Calculated properties

Ta₃SeI₇ [P6₃mc, #186]
functional: r2SCAN+rVV10
stiffness matrix element C11: 100 GPa
stiffness matrix element C12: 26.0 GPa
stiffness matrix element C13: 8.3 GPa
stiffness matrix element C33: 37.0 GPa
stiffness matrix element C44: 8.8 GPa

Sc₂RhAg [P4/mmm, #123]
functional: r2SCAN
stiffness matrix element C11: 132 GPa
stiffness matrix element C12: 107 GPa
stiffness matrix element C13: 97.3 GPa
stiffness matrix element C33: 124 GPa
stiffness matrix element C44: 44.8 GPa
stiffness matrix element C66: 38.1 GPa

C₂₃H₃₂O₆ [P1, #1]
functional: r2SCAN+rVV10
stiffness matrix element C24: -12.3 GPa
stiffness matrix element C25: 0.4 GPa
stiffness matrix element C26: -1.7 GPa
stiffness matrix element C34: -9.0 GPa
stiffness matrix element C35: 0.1 GPa
stiffness matrix element C36: 0.0 GPa

AuSeO₃ [P1̄, #2]
functional: r2SCAN+rVV10
stiffness matrix element C24: -5.4 GPa
stiffness matrix element C25: -0.2 GPa
stiffness matrix element C26: 0.7 GPa
stiffness matrix element C34: 0.2 GPa
stiffness matrix element C35: 0.6 GPa
stiffness matrix element C36: -4.2 GPa

PbUO₄ [Pbcm, #57]
functional: r2SCAN
stiffness matrix element C44: 33.4 GPa
stiffness matrix element C55: 26.1 GPa
stiffness matrix element C66: 22.2 GPa

VO [Pmmn]
functional: r2SCAN+U
stiffness matrix element C11: 377 GPa
stiffness matrix element C12: 49.5 GPa
stiffness matrix element C13: 178 GPa
stiffness matrix element C22: 418 GPa
stiffness matrix element C23: 46.1 GPa
stiffness matrix element C33: 288 GPa

C₁₁H₁₀CrO₃ [P2₁/m, #11]
functional: r2SCAN+rVV10
stiffness matrix element C11: 22.6 GPa
stiffness matrix element C12: 7.9 GPa
stiffness matrix element C13: 7.6 GPa
stiffness matrix element C22: 23.4 GPa
stiffness matrix element C23: 2.5 GPa
stiffness matrix element C33: 21.9 GPa

InCr(BF₄)F₂ [P1, #1]
functional: r2SCAN+U
stiffness matrix element C45: -1.9 GPa
stiffness matrix element C46: 0.1 GPa
stiffness matrix element C56: 1.7 GPa

Ba₂MoN₃ [P1̄, #2]
functional: r2SCAN
stiffness matrix element C24: -1.8 GPa
stiffness matrix element C25: 2.1 GPa
stiffness matrix element C26: 6.5 GPa
stiffness matrix element C34: 10.6 GPa
stiffness matrix element C35: -3.7 GPa
stiffness matrix element C36: 2.3 GPa

Ca₂AlMoO₅ [Cc, #9]
functional: r2SCAN+U
stiffness matrix element C11: 221 GPa
stiffness matrix element C12: 89.4 GPa
stiffness matrix element C13: 83.8 GPa
stiffness matrix element C22: 200 GPa
stiffness matrix element C23: 126 GPa
stiffness matrix element C33: 184 GPa

W₂Pd₃Pt [Pmm2, #25]
functional: r2SCAN
stiffness matrix element C44: 169 GPa
stiffness matrix element C55: 76.1 GPa
stiffness matrix element C66: 156 GPa

Ba₂Cu₂ZrS₅ [C2/m, #12]
functional: r2SCAN
stiffness matrix element C11: 90.9 GPa
stiffness matrix element C12: 40.8 GPa
stiffness matrix element C13: 45.6 GPa
stiffness matrix element C22: 128 GPa
stiffness matrix element C23: 24.7 GPa
stiffness matrix element C33: 97.6 GPa

Ca₃Ga₂ [P4/mbm, #127]
functional: r2SCAN
stiffness matrix element C11: 61.1 GPa
stiffness matrix element C12: 28.5 GPa
stiffness matrix element C13: 26.4 GPa
stiffness matrix element C33: 40.9 GPa
stiffness matrix element C44: 25.1 GPa
stiffness matrix element C66: 39.0 GPa

Au₂SnSb [R3̄m, #166]
functional: r2SCAN
stiffness matrix element C11: 114 GPa
stiffness matrix element C12: 65.3 GPa
stiffness matrix element C13: 81.4 GPa
stiffness matrix element C33: 96.7 GPa
stiffness matrix element C44: 41.5 GPa
stiffness matrix element C14: 26.1 GPa

Ca₂TiTaO₆ [C2/m, #12]
functional: r2SCAN+U
stiffness matrix element C44: 74.5 GPa
stiffness matrix element C55: 112 GPa
stiffness matrix element C66: 60.3 GPa
stiffness matrix element C15: 20.7 GPa
stiffness matrix element C25: -27.2 GPa
stiffness matrix element C35: -9.3 GPa

VNiRh₆ [I4/mmm, #139]
functional: r2SCAN
stiffness matrix element C11: 411 GPa
stiffness matrix element C12: 203 GPa
stiffness matrix element C13: 204 GPa
stiffness matrix element C33: 393 GPa
stiffness matrix element C44: 173 GPa
stiffness matrix element C66: 182 GPa